Calculated properties

formula; symmetry; functional; calculated Eg^dir [eV]
Lu1 O9 Sb3; #9; HSE06; 3.28